Q: What does r²SCAN+D3(BJ) give for C14H4Te12 (space group P-1, No. 2)?
A: The crystallographic density Dx is 4.519 g/cm^3, the average distance from each atom to its closest neighbor is 1.576 Å, the lattice parameter along the a axis is 6.876 Å, the unit cell dimension b is 6.912 Å, the unit-cell edge length c is 14.03 Å and the mean distance between the tellurium site and the 2 closest atoms is 2.107 Å.

Q: What does r2SCAN give for InZnSbTe (space group R3m, No. 160)?
A: The crystallographic density Dx is 5.551 g/cm^3, the average distance from each atom to its closest neighbor is 2.690 Å, the lattice parameter along the a axis is 4.504 Å, the unit-cell edge length c is 21.94 Å and the mean distance between the antimony site and the 4 closest atoms is 2.740 Å.